{"compound": "TaW2Mo", "space_group": "Imm2, orthorhombic", "system": "neutral Mo vacancy, 36-atom cell, from the pure elements", "method": "BEEF-vdW", "remark": "doubtful: it includes the strain energy of another functional's geometry", "energy of formation [eV]": 4.17}
{"compound": "RbAuCdS2", "space_group": "Pcca", "system": "neutral Au-on-Cd antisite, 40-atom cell, from the pure elements", "method": "AM05", "remark": "doubtful: it includes the strain energy of another functional's geometry", "energy of formation [eV]": 2.14}
{"compound": "BaRu2BP", "space_group": "I4mm, tetragonal", "system": "neutral B vacancy, 25-atom cell, from the pure elements", "method": "DFT-PBEsol", "energy of formation [eV]": 3.08}
{"compound": "LaSc2O4", "space_group": "Fd-3m, cubic", "system": "neutral Sc on the La site, 56-atom cell, from the pure elements", "method": "DFT-HSE06", "remark": "doubtful: it includes the strain energy of another functional's geometry", "energy of formation [eV]": -0.06}
{"compound": "ZrCu5", "space_group": "P6/mmm", "system": "neutral Cu vacancy (8-fold site), 36-atom cell, Cu-rich", "method": "DFT-PBEsol", "energy of formation [eV]": 0.88}
{"compound": "RuIn2", "space_group": "P4/mmm", "system": "neutral Ru-on-In antisite, 24-atom cell, In-rich", "method": "PET-OMAD-S (machine-learned potential)", "energy of formation [eV]": 2.62}
{"compound": "Hf8CN7", "space_group": "P2/m", "system": "neutral N interstitial, 32-atom cell, from the pure elements", "method": "r2SCAN+SOC", "remark": "doubtful: it includes the strain energy of another functional's geometry", "energy of formation [eV]": 2.39}
{"compound": "ordered Sb2S1.5Se1.5", "space_group": "P21/m, monoclinic", "system": "neutral Sb vacancy (next to 5 S and 1 Se), 40-atom cell, from the pure elements", "method": "r2SCAN+rVV10", "remark": "doubtful: it includes the strain energy of another functional's geometry", "energy of formation [eV]": 2.90}
{"compound": "TiN3Cl3", "space_group": "P-1", "system": "neutral Ti vacancy, 28-atom cell, from the pure elements", "method": "r2SCAN+D3(BJ)", "energy of formation [eV]": 10.45}
{"compound": "CoPtNi6", "space_group": "P-6m2, hexagonal", "system": "neutral interstitial H, 24-atom cell, from the pure elements", "method": "DFT-r2SCAN", "energy of formation [eV]": 0.11}
{"compound": "MnSbTe", "system": "neutral Te on the Sb site in a sheet, 36-atom cell, from the pure elements", "method": "DFT-PBEsol", "energy of formation [eV]": -0.50}
{"compound": "In2Ga2P3As", "space_group": "Pm, monoclinic", "system": "neutral P on the As site (next to 1 Ga and 3 In), 32-atom cell, from the pure elements", "method": "DFT-HSE06", "energy of formation [eV]": -0.08}
{"compound": "Fe14CoSi", "space_group": "Cmmm, orthorhombic", "system": "neutral Fe vacancy (site 1 of 6), 32-atom cell, from the pure elements", "method": "PET-OMat-S (machine-learned potential)", "energy of formation [eV]": 2.20}
{"compound": "In2SnMoO8", "space_group": "Cmmm, orthorhombic", "system": "neutral Sn on the In site, 24-atom cell, from the pure elements", "method": "r2SCAN+rVV10", "remark": "doubtful: it includes the strain energy of another functional's geometry", "energy of formation [eV]": -0.46}
{"compound": "NbW3Si8", "space_group": "P4/mmm", "system": "neutral W vacancy (site 2 of 2), 48-atom cell, from the pure elements", "method": "DFT-HSE06", "remark": "doubtful: it includes the strain energy of another functional's geometry", "energy of formation [eV]": 4.12}
{"compound": "SrPdRhGe2", "space_group": "P4/nmm, tetragonal", "system": "neutral Rh vacancy, 30-atom cell, from the pure elements", "method": "r2SCAN+D3(BJ)-ATM", "energy of formation [eV]": 2.25}